First-principles data

Q: What does r²SCAN give for Rh<sub>2</sub>Mg<sub>2</sub>B (Cmmm) (remark: elastically unstable)?
A: The elastic constant (C44) is -19.1 GPa, the elastic constant (C55) is 68.9 GPa and the elastic constant (C66) is 8.6 GPa.

Task: estimate the r²SCAN result for Sn<sub>8</sub>Au<sub>3</sub>Pd<sub>2</sub> (P2/m).
Answer: elastic constant (C44) 24.8 GPa, elastic constant (C55) 20.8 GPa, elastic constant (C66) 31.5 GPa, elastic constant (C15) -0.7 GPa, elastic constant (C25) -5.4 GPa and elastic constant (C35) -14.9 GPa

Task: estimate the r²SCAN result for Al<sub>3</sub>Zr<sub>5</sub>Y (P6<sub>3</sub>/mcm).
Answer: elastic constant (C11) 175 GPa, elastic constant (C12) 82.9 GPa, elastic constant (C13) 42.3 GPa, elastic constant (C33) 184 GPa and elastic constant (C44) 60.2 GPa

Q: What does r²SCAN give for MoTa<sub>5</sub> (C2/m)?
A: The elastic constant (C44) is 58.1 GPa, the elastic constant (C55) is 68.6 GPa, the elastic constant (C66) is 65.4 GPa, the elastic constant (C15) is 1.3 GPa, the elastic constant (C25) is 2.3 GPa and the elastic constant (C35) is -4.4 GPa.

Q: What does r²SCAN+rVV10 give for SrYAuSe3 (P21/m)?
A: The elastic constant (C11) is 60.1 GPa, the elastic constant (C12) is 28.9 GPa, the elastic constant (C13) is 48.5 GPa, the elastic constant (C22) is 112 GPa, the elastic constant (C23) is 38.3 GPa and the elastic constant (C33) is 72.5 GPa.

Task: estimate the r²SCAN+U result for MnP<sub>4</sub>O<sub>12</sub> (P2<sub>1</sub>).
Answer: elastic constant (C44) 22.3 GPa, elastic constant (C55) 27.7 GPa, elastic constant (C66) 35.9 GPa, elastic constant (C15) 15.0 GPa, elastic constant (C25) -2.8 GPa and elastic constant (C35) 11.3 GPa

Q: What does r²SCAN give for Pd<sub>3</sub>NiMg<sub>4</sub> (R-3m) (remark: elastically unstable)?
A: The elastic constant (C11) is 165 GPa, the elastic constant (C12) is 81.9 GPa, the elastic constant (C13) is 59.8 GPa, the elastic constant (C33) is 187 GPa, the elastic constant (C44) is 16.8 GPa and the elastic constant (C14) is -33.5 GPa.

Q: What does r²SCAN give for Ba3CuRu2O9 (P21/m)?
A: The elastic constant (C11) is 220 GPa, the elastic constant (C12) is 74.1 GPa, the elastic constant (C13) is 78.1 GPa, the elastic constant (C22) is 210 GPa, the elastic constant (C23) is 56.4 GPa and the elastic constant (C33) is 155 GPa.

Task: estimate the r²SCAN result for ZnSeO4·H2O (C2/c).
Answer: elastic constant (C46) 5.3 GPa

Q: What does r²SCAN give for Al<sub>2</sub>Zn<sub>3</sub>Ag<sub>2</sub> (C2/m)?
A: The elastic constant (C44) is 8.1 GPa, the elastic constant (C55) is 39.4 GPa, the elastic constant (C66) is 38.3 GPa, the elastic constant (C15) is -16.6 GPa, the elastic constant (C25) is 5.2 GPa and the elastic constant (C35) is -14.7 GPa.

Q: What does r²SCAN+rVV10 give for BiBa<sub>8</sub>P<sub>4</sub> (C2/m)?
A: The elastic constant (C11) is 35.9 GPa, the elastic constant (C12) is 15.3 GPa, the elastic constant (C13) is 9.9 GPa, the elastic constant (C22) is 33.2 GPa, the elastic constant (C23) is 9.7 GPa and the elastic constant (C33) is 25.0 GPa.

Q: What does r²SCAN+rVV10 give for C<sub>24</sub>H<sub>20</sub>O<sub>4</sub>PRe (I-4)?
A: The elastic constant (C16) is 2.0 GPa.

Task: estimate the r²SCAN result for Ru9Al3B8 (P-62m).
Answer: elastic constant (C11) 456 GPa, elastic constant (C12) 227 GPa, elastic constant (C13) 166 GPa, elastic constant (C33) 540 GPa and elastic constant (C44) 146 GPa

Q: What does r²SCAN+rVV10 give for AuBa<sub>8</sub>O<sub>2</sub> (C2/m)?
A: The elastic constant (C46) is -1.3 GPa.

Task: estimate the r²SCAN+rVV10 result for BrCl (Cmcm).
Answer: elastic constant (C44) 12.3 GPa, elastic constant (C55) 7.4 GPa and elastic constant (C66) 5.9 GPa

Task: estimate the r²SCAN result for KCuO (I4/mmm).
Answer: elastic constant (C11) 63.2 GPa, elastic constant (C12) 29.4 GPa, elastic constant (C13) 17.4 GPa, elastic constant (C33) 65.3 GPa, elastic constant (C44) 9.0 GPa and elastic constant (C66) 23.6 GPa